Computed values

Formula; Symmetry; System; Method; Remark; Result
shorted KNbO3 FeCAP (P4mm phase, (001) orientation) with SrO-terminated SrMoO3(001) on both sides; -; 17 cation planes thick, ending in NbO2, cubic perovskite SrMoO3 strained to fit the film, abrupt single-domain model, planes counted from the interface that the polarization points away from; r²SCAN+rVV10; not checked against measurements; "mean Bader charge per cation in cation plane 13 2.82 e; mean Bader charge per cation in cation plane 14 0.83 e; mean Bader charge per cation in cation plane 15 2.83 e; mean Bader charge per cation in cation plane 16 0.83 e; mean Bader charge per cation in cation plane 17 2.76 e"
bare GaN(10-10); -; ordered monolayer of the thiol C8H18S (R-SH → RS* + H*, R = octyl, H* on a surface anion), 2.43 molecules per nm², 2 per cell; BEEF-vdW on rev-vdW-DF2 geometries; not checked against measurements; energy of reaction per attached molecule starting from the unfunctionalised substrate and the gas (negative if downhill) -2.99 eV
rutile-structured TiO2; -; (110) film clamped to the lattice of RuO2, space group Cmm2; DD-PBE0 on r²SCAN+rVV10 geometries; not checked against measurements; theoretical band gap Eg 3.21 eV
c-CCCCCH(O)CH/Mo(110); -; -; rev-vdW-DF2; -; "q_Bader(ads) -2.69 e; adsorption-induced work function change at a coverage of one adsorbate per 1.12 nm² -0.25 eV; highest harmonic vibrational frequency of the adsorbate 2976 cm⁻¹"
B–O bond cleavage in adsorbed BO on Rh(211), leaving B* and O*; -; -; r²SCAN+rVV10//rev-vdW-DF2; "the same calculation in rev-vdW-DF2 missed its lab check; the slab's lower magnetic state isn't used"; activation energy (Ea) relative to the adsorbed reactant state 1.84 eV
amorphous HfO2 on amorphous InGa3Zn2O8; -; "O atom (bonded to 2 Ga at 1.86 to 1.95 Å and 1 Zn at 2.02 Å; 6.8 Å into the amorphous InGa3Zn2O8 from the interface) in a stack"; PBEsol ΔSCF on HSE06 geometries; "atoms' shifts narrowly missed their lab check; one small model of the interface"; "ΔEB(O 1s) referenced to the average line position inside the a-InGa3Zn2O8 layer -0.22 eV; initial-state O 1s core-level shift with respect to the average line position inside the a-InGa3Zn2O8 -0.17 eV; screening contribution to the O 1s binding energy shift relative to the average in the amorphous InGa3Zn2O8 interior -0.05 eV"
InGaZnO4; P2/m; vacancy of Ga next to a vacancy of O, with its cations ordered, on the O site with 2 Ga + 2 Zn neighbours at a mean 1.99 Å, net spin 1 μB at charge 0 and 0 μB at charge -1; HISS; -; "mass-weighted atomic displacement between the relaxed 0 and -1 charge states 3.68 amu^½ Å; ΔR_max between charge states 0 and -1 0.26 Å"
gaseous TeH(SiH3); -; name: hydrido(silyl)tellurium; ωB97X-D3(BJ); -; "charge on the Te atom from Hirshfeld population analysis (HPA) -0.05 e; net Hirshfeld charge on the single-atom hydrogen ligand of the central tellurium 0.01 e; q_Hirshfeld(SiH3) 0.03 e"